- α-B$_{2}$Mo, selenium atom occupying a boron lattice site, with 6.25% selenium: r2SCAN ⟨d$_{NN}$⟩ (dopant site, 3-fold coordination) 2.464 Å, relative change in volume per atom 22.05 %
- Ca2FeN2 in C2/m, (001) surface, 5.6 Å film: PBEsol (remark: not the ground state) E$_{vac}$ − E$_{F}$ 1.76 eV
- Co$_{4}$Ge$_{4}$ScSn$_{2}$ (100) in I-42m, No. 121, 9.7 Å thick: HSEsol (remark: doubtful: it includes the strain energy of another functional's geometry) surface energy γ 1.75 J/m²
- RhS$_{8}$Sb$_{3}$ in R-3m, No. 166, freestanding sheet, 2L: rev-vdW-DF2 E$_{vac}$ − E$_{F}$ 5.45 eV
- Cu$_{4}$Ni$_{2}$Y, (101) thin film, around 8 Å in thickness, indices relative to the ordered structure's axes, outermost Cu exchanged for Pd: HSE06 E$_{vac}$ − E$_{F}$ 4.60 eV
- LaFeAl11 in P-1, neutral Al interstitial, 26-atom cell, from the pure elements: LDA (remark: doubtful: it includes the strain energy of another functional's geometry) E$_{form}$ 1.87 eV
- AsLiSr (010) in Pnma, No. 62, 4.5 Å thick: HSE06 E$_{vac}$ − E$_{VBM}$ 3.24 eV
- CrMnSe$_{4}$, freestanding sheet: GAM mean density of states in a window of roughly ±0.4 eV centred on E$_{F}$ 0.400 states/eV per atom, degree of spin polarisation around E$_{F}$ 61.16 %, maximum site-projected spin moment 3.439 Bohr magnetons
- HfS$_{16}$Sn$_{6}$Zr in Cm, No. 8: PET-MAD-S 1.6+D3(BJ) (machine-learned potential) Voigt–Reuss–Hill shear modulus 21.17 GPa, E$_{Hill}$ 53.34 GPa, maximum phonon frequency at Γ (simulation cell) 371.9 cm^-1, mixing enthalpy with respect to P3m1 ZrSn$_{3}$S$_{8}$ and P3m1 HfSn$_{3}$S$_{8}$ -0.378 meV atom⁻¹, polycrystalline Poisson's ratio ν (Hill average) 0.260
- HgMgP$_{4}$Si$_{2}$ in I-4, No. 82: PBEsol (remark: doubtful) hole eff. mass (directional harmonic avg.) 0.367 m_0
- Fe$_{2}$GeMnN in I4/mcm, No. 140: PBEsol (remark: not the ground state) elastic Debye temperature θ$_{D}$ 554.3 K
- Mo$_{2}$Si$_{8}$VW (010) in Cmm2, No. 35, 11.7 Å thick: HSE06 (remark: doubtful: it includes the strain energy of another functional's geometry) surface energy γ 2.65 J/m²
- Y2CuGa in Fm-3m: r2SCAN+SOC volume 22.0 Å³ per atom
- Rb2LiTiCl6 in P-3m1, (10-10) surface, 6.0 Å film: PBEsol E$_{vac}$ − E$_{F}$ 3.32 eV
- CK in I4$_{1}$/acd, No. 142, phosphorus atom occupying a carbon lattice site, substitution level 1/16: r2SCAN substitution energy 0.60 eV
- AgCl$_{3}$Co in Cmc2$_{1}$, No. 36: HSE06+D3 (remark: not the ground state) calculated band gap E$_{g}$ 3.37 eV